DFT results

crystal	system	method	remark	core-level Ru 3d5/2 binding energy (from the Fermi level, calibrated to one measured line) [eV]	core-level Ru 3d5/2 binding-energy shift (relative to the substrate's own line) [eV]
bare Ru(0001) surface	surface Ru atom (bonded to 9 Ru, and to C of the adsorbate; 0.1 Å above the adsorbate-free surface's top heavy atom) beside reacted Mo(C6H6)2 (split into C12H10Mo (on Ru) and 2 × H (on Ru)), surface concentration Γ = 0.99 nm⁻²	PBEsol ΔSCF on r²SCAN+rVV10 geometries	its lab check passed, but had no case like this; other products may be lower	279.70	-0.29